Simulation summary

When ordered Mg$_{0.75}$Zn$_{0.25}$O (space group R$\bar{3}$m, #166) (under biaxial strain of -2.25% in the (10$\bar{1}$0) plane) is calculated with PET-OMat-S+D3(BJ) (machine-learned potential), the strain energy per atom is 11.19 meV per atom and the mean in-plane stress (negative in compression) is -8.680 GPa.
We ran AM05 on NiAuSeTe (space group R3m, #160) (at a pressure of 12 GPa) and found that its mean Fermi speed is 6.642 10⁵ m/s.
We ran PBE on boron subphosphide (space group R$\bar{3}$m, #166) (at a pressure of 1.5 GPa) and found that its lowest q = 0 optical phonon frequency ν$_{opt}$ (minus sign if imaginary) is 328.6 1/cm.
When ThRu2Ge2 (space group I4/mmm) is calculated with r2SCAN, the mean density of states in a window of roughly ±0.2 eV centred on E$_F$ is 0.443 states/eV per atom.
When Ni$_6$PtFe (space group P4/mmm, #123) is calculated with MACE-MPA-0 (machine-learned potential), the mean atomic volume is 11.7 A^3/atom.
When GaAl4As4Sb (space group R3m) is calculated with GFN1-xTB (tight binding), the mean atomic volume is 23.0 A^3/atom.
When 2H-tungsten(IV) selenide (uniaxial [0001] strain of -2.4%) is calculated with GFN1-xTB (tight binding), the calculated min. direct gap is 1.903 eV. When unstrained WSe2 (2H, P63/mmc) is measured, the smallest direct gap is 1.73 eV.
We ran r2SCAN on Ba2ZrSnO6 (space group Fm-3m) and found that its electron effective mass is 0.45 m0.
We ran PBEsol on cubic scandium dodecaboride and found that its cell parameter a is 7.370 Å, its theoretical density is 2.899 g/cm3, its nearest-neighbor distance averaged over all atoms is 1.765 Å, its shortest center-to-vertex distance in the B coordination polyhedron is 1.684 Å and its maximum first-shell bond length around boron is 1.764 Å. Experimentally, ScB12 (Fm-3m) has a = 7.422 Å (UB12 type, X-ray powder diffraction) and a density of 2.836 g/cm³ (cubic, X-ray density).
When Ti$_6$Nb$_2$Si$_7$Ge (space group Pmmm, #47) (applied [100]–[010] shear of +0.75%) is calculated with PET-MAD-S 1.6 (machine-learned potential), the strain energy per atom is 0.153 meV per atom and the σ$_{shear}$ is 0.400 GPa.
When ordered Sn$_{0.5}$Ge$_{0.25}$Si$_{0.25}$ (space group C222, #21) is calculated with PET-MAD-S 1.6 (machine-learned potential), the G$_{Hill}$ is 15.41 GPa, the Young's modulus (Voigt–Reuss–Hill average) is 42.82 GPa, the polycrystalline Poisson's ratio ν (Hill average) is 0.389, the polycrystalline longitudinal elastic wave velocity v$_l$ is 3.698 km s⁻¹, the aggregate shear-wave velocity V$_S$ is 1.575 km s⁻¹ and the Θ$_D$ (elastic) is 187.5 K.
When Ga$_2$Ta$_3$ (space group P4/mbm, #127) is calculated with PET-OMat-S (machine-learned potential), the ΔH$_f$ is -0.26 eV atom⁻¹.
When Mg2AgCd (space group Fm-3m) is calculated with PBE+D4, the mean density of states in a window of roughly ±0.2 eV centred on E$_F$ is 0.274 states/eV per atom and the mean Fermi speed is 12.63 10⁵ m/s.
We ran PBE+D3(BJ) on CaSrPI (space group Pmm2, #25) and found that its mean atomic volume is 41.4 A^3/atom.
When tin(IV) oxide (space group P4$_2$/nmc, #137) (in the ZrO$_2$ lattice) is calculated with PBE, the elastic stiffness coefficient c$_{33}$ is 287.9 GPa, the elastic stiffness coefficient c$_{44}$ is 3.53 GPa and the polycrystalline Poisson's ratio ν (Hill average) is 0.409. Measurements on unstrained SnO2 (P42/mnm) find a Poisson's ratio of 0.29 (298 K).
We ran RPBE on ordered Mg$_{0.5}$Cd$_{0.5}$S (space group R3m, #160) (under biaxial strain of +1% in the (0001) plane) and found that its mean atomic volume is 26.0 A^3/atom.